DFT results

low-density amorphous InGaZnO4 (4.75 g/cm³), O atom (bonded to 2 In and 2 Zn; 2.37 Å from the defect) at an O vacancy holding one H (charge -1; as H on metal; the missing O was bonded to 1 In and 3 Zn; nearest metals Zn at 1.7 Å, In at 2.0 Å, Zn at 2.3 Å, Zn at 3.1 Å and Zn at 3.2 Å) by r2SCAN (remark: such values missed their lab check; a learned potential made the glass; it may ionize in a larger cell; metals trap two of the electrons, and in HSE06 such forms are almost never as stable as charge +1) => C_Q(¹⁷O) -2.11 MHz, quadrupole asymmetry parameter η 0.64